We ran r2SCAN on hexagonal SrRh6Ge4 (P-6m2) and found that its states at the Fermi level is 0.38 per eV per atom.
We ran r2SCAN on monoclinic Ag3Zn7Ga2 (P2/m) and found that its states at the Fermi level is 0.24 per eV per atom.